DFT results

an extra O atom in amorphous Al60Ti40, mean over cells, no tunneling; RPBE + harmonic transition-state theory on rescaled r2SCAN geometries and vibrations (remark: not checked against measurements; for H in metallic glasses such barriers are mostly above the measured ones; a learned potential made the glass; may be off by several orders of magnitude); log₁₀ D (D in m²/s) at 25 °C -34.9; log₁₀ D (D in m²/s) at 100 °C -29.2; log₁₀ D (D in m²/s) at 400 °C -19.1
Co (cobalt metal) in No. 225, diffusion of interstitial boron, spin-polarized, FM order; r2SCAN + harmonic transition-state theory on rescaled RPBE geometries and vibrations (remark: the same calculation in RPBE missed its lab check on diffusivities; this functional tends to overestimate metals' moments); log10 of the diffusion coefficient in m²/s at 100 °C -23.1; log10 of the diffusion coefficient in m²/s at 400 °C -15.3; log10 of the diffusion coefficient in m²/s at 800 °C -11.7; diffusion Ea (local Arrhenius slope, 400 °C) 1.29 eV; log10 of the diffusion pre-exponential factor D0 (m²/s) at 400 °C -5.7
Os in P63/mmc, O migration by the interstitial mechanism, in the fastest direction, along [001]; r2SCAN + harmonic transition-state theory (remark: this method missed its lab check on diffusivities; most of the impurity would be trapped at vacancies, so a measured diffusivity would be lower; reaching this path from the most stable site may cost more); log10 of the diffusion coefficient in m²/s at 100 °C -27.7; log10 of the diffusion coefficient in m²/s at 400 °C -18.2; log10 of the diffusion coefficient in m²/s at 800 °C -13.9; diffusion Ea (local Arrhenius slope, 400 °C) 1.57 eV; log10 of the diffusion pre-exponential factor D0 (m²/s) at 400 °C -6.5
Ru in P63/mmc, Cl migration by the interstitial mechanism, in the fastest direction, nearly isotropic; RPBE + harmonic transition-state theory on rescaled r2SCAN geometries and vibrations (remark: not checked against measurements; the small cell strains the interstitial, raising its energy; the small cell strains the saddle, raising its energy; most of the impurity would be trapped at vacancies, so a measured diffusivity would be lower); log10 of the diffusion coefficient in m²/s at 100 °C -17.5; log10 of the diffusion coefficient in m²/s at 400 °C -12.6; log10 of the diffusion coefficient in m²/s at 800 °C -10.3; diffusion Ea (local Arrhenius slope, 400 °C) 0.81 eV; log10 of the diffusion pre-exponential factor D0 (m²/s) at 400 °C -6.5